MgS2C2O6F6 in R-3, sheet, 1L
functional: HSE06+D3
computed bandgap: 8.85 eV

Ta4Ga2C in Pbam, (100) surface, film 3.6 angstroms in thickness
functional: HSE06
computed bandgap: 0.00 eV

Ta4Rh in I4/m, (110) surface, film 10.1 angstroms in thickness
functional: HSE06
computed bandgap: 0.00 eV

Y3ScIr4 in P4/mmm
functional: HSE06
computed bandgap: 0.00 eV

ThFe2Ge2 in I4/mmm, (101) surface, 3.8 Å film
functional: rVV10
computed bandgap: 0.00 eV

Sc2PdCu in P4/mmm
functional: PBEsol
computed bandgap: 0.00 eV

Cu2SiS3 in Cmc21, (100) surface, 5.4 Å film
functional: HSEsol
computed bandgap: 2.70 eV
expt.: bulk Cu2SiS3 (phase not stated): band gap = 2.56 eV

V2PtSi2 in P4/mbm
functional: HSE06
computed bandgap: 0.00 eV

ScPdCu3Ni in R3m
functional: MS2
computed bandgap: 0.00 eV

Hf4GaAsN2 in P-6m2, (11-20) surface, film 8.2 angstroms in thickness
functional: HSE06
computed bandgap: 0.00 eV

ZnO in Pnma, (100) surface, film 8.5 angstroms in thickness
functional: r2SCAN
computed bandgap: 1.61 eV
expt.: bulk ZnO (hexagonal, P63mc): band gap = 3.3 eV

SrPdZnSn2 in P4/nmm
functional: rev-vdW-DF2
computed bandgap: 0.00 eV